Computed values

[PBEsol] MoSe2, vanadium atom occupying a Mo lattice site in a sheet, with 14.3% vanadium (remark: doubtful: the moment doesn't fit the electron count, so bands are partly filled on this k-mesh): calculated largest gap near EF = 1.359 eV, calculated occupied-unoccupied gap = 0.000 eV
[PBEsol] TiAl3-type VPt3(100), 7.7 Å thin film: surface formation energy = 2.61 J m-2
[PBEsol] BaIr2P2 (I4/mmm), S atom occupying a P lattice site, 1 of 10 replaced: electronic DOS in a window of about ±0.4 eV centered on the Fermi energy = 0.463 states/eV per atom
[PET-OMAD-S (machine-learned potential)] YNb6Sn6 (P6/mmm): ΔHf = -0.38 eV per atom
[HSE06] ordered PtSe0.25S1.75 (P3m1), nanosheet, 1 ML (remark: doubtful): valence band maximum below the vacuum level = 6.86 eV
[HSEsol] In5GaP6 (P-4m2), neutral Ga-on-In antisite defect (site 3 of 3), 24 atoms per supercell: calculated largest gap near EF = 1.430 eV, calculated occupied-unoccupied gap = 1.430 eV
[PET-MAD-S 1.6+D3(BJ) (machine-learned potential)] Ga2PAs (Pmc21), (110) surface, 10.3 Å film: surface formation energy = 0.82 J m-2
[GFN1-xTB (tight binding)] NbMoS2Se2, nanosheet: electronic DOS in a window of about ±0.4 eV centered on the Fermi energy = 0.600 states/eV per atom
[HSE06] chalcopyrite ZnSnAs2 (I-42d), (110) surface, 4.1 Å film: electron affinity = 3.97 eV
[vdW-DF-C09] β-Bi2Pd, Sb atom occupying a Bi lattice site, -1.2% (001) epitaxial strain, dopant fraction 1/18: electronic DOS in a window of about ±0.4 eV centered on the Fermi energy = 0.385 states/eV per atom
[r2SCAN+rVV10] BaMn2As2 (I4/mmm), neutral missing Ba atom, 25-atom supercell, referenced to the pure elements (remark: doubtful: it includes the strain energy of another functional's geometry): defect formation enthalpy ΔHf = 4.00 eV
[PBE] GeMg2Se3(11-20) (P-3m1), 7.9 Å thin film: valence band maximum below the vacuum level = 4.87 eV
[MACE-MPA-0 (machine-learned potential)] α-Rh2O3(0001), 4.7 Å thin film: surface formation energy = 0.77 J m-2
[PBE] BN (Fmm2), nanosheet, 4L: electron affinity = 1.98 eV [lab value: BN (cubic, F-43m): electron affinity = -0.3 eV]
[SCAN] antifluorite Mg2Sn (Fm-3m), neutral Sn-on-Mg antisite, 24-atom cell: electronic DOS in a window of about ±0.4 eV centered on the Fermi energy = 0.134 states/eV per atom
[optB88-vdW] Hf2TiCN2 (P3m1), Si atom occupying a C lattice site, 1 of 4 replaced: electronic DOS in a window of about ±0.4 eV centered on the Fermi energy = 0.298 states/eV per atom
[PBEsol] ThPd2Si2, (100)-oriented film, thickness: approx. 10 Å: length of lattice vector a = 4.182 Å, lattice constant b = 9.982 Å, average distance from each atom to its closest neighbor = 2.542 Å, out-of-plane distance between the outermost atoms = 8.559 Å
[PBEsol] BaFe2Al9 (P6/mmm), neutral O interstitial, 24 atoms per supercell: electronic DOS in a window of about ±0.4 eV centered on the Fermi energy = 0.473 states/eV per atom
[r2SCAN] W6Mo(110) (C2/m), 8.6 Å thin film: electronic DOS in a window of about ±0.2 eV centered on the Fermi energy = 0.713 states/eV per atom
[PET-OMat-S (machine-learned potential)] hexagonal close-packed La(10-10), 9.5 Å thin film: surface formation energy = 0.62 J m-2
[PBEsol] ordered In0.5Ga0.5S(100) (Pmn21), 7.5 Å thin film: electron affinity = 4.51 eV
[PBE+D3(BJ)] GaAl2PAs2 (P3m1), neutral missing As atom (next to 4 Al), 24 atoms per supercell (remark: doubtful: the moment doesn't fit the electron count, so bands are partly filled on this k-mesh): net magnetic moment of the simulation cell (spin only) = 0.771 Bohr magnetons, maximum spin magnetic moment on a single atom = 0.192 Bohr magnetons
[PBEsol] TiNbO4 (Cmmm), (100) surface, 6.6 Å film: vacuum work function = 4.70 eV
[PBE+D3(BJ)] Bi2SbTe3 (P3m1), neutral missing Te atom (site 4 of 6), 36-atom supercell, referenced to the pure elements (remark: doubtful): defect formation enthalpy ΔHf = 1.86 eV
[PBE] GaSe, Zn substituting for Ga in a sheet, 1 in 18: length of lattice vector a = 3.840 Å, out-of-plane distance between the outermost atoms = 4.854 Å, mean distance between the dopant and its 4 nearest neighbours = 2.478 Å, change in the in-plane area per atom = 0.888 %
[LDA] GeSb2Se4 (R3m), nanosheet, 2L: cleavage energy Ecl = 0.37 J m-2
[HSE06] YScN2(110) (P4/mmm), 4.7 Å thin film: calculated minimum direct energy gap = 1.412 eV
[LAK] Zr2Sn2S5Se3 (Cm), P atom occupying a S lattice site (site 2 of 3), 1 of 10 replaced (remark: doubtful: it includes the strain energy of another functional's geometry): ΔE_sub = 2.79 eV
[LDA] SnSiC2 (P-4m2), neutral Sn vacancy, 32-atom cell, from the pure elements (remark: doubtful: it includes the strain energy of another functional's geometry): defect formation enthalpy ΔHf = 5.56 eV
[PET-OMat-S (machine-learned potential)] Fe5CoPt2Ni2 (Pmm2): VRH shear modulus G = 72.33 GPa, Young's modulus (Voigt–Reuss–Hill average) = 183.1 GPa
[PBEsol] LiGd3Ag4 (Im-3m): mass density = 8.489 g/cm³, average distance from each atom to its closest neighbor = 3.069 Å, length of lattice vector a = 7.088 Å, mean separation ⟨d⟩ between gadolinium and its 8 closest neighbors = 3.069 Å, mean separation ⟨d⟩ between lithium and its 8 closest neighbors = 3.069 Å
[PET-OMat-S (machine-learned potential)] CaMoS2Cl (I-4m2): VRH shear modulus G = 15.84 GPa, Young's modulus (Voigt–Reuss–Hill average) = 43.46 GPa, second-order elastic constant C11 = 76.57 GPa, second-order elastic constant C12 = 39.39 GPa, second-order elastic constant C13 = 41.71 GPa, second-order elastic constant C33 = 123.2 GPa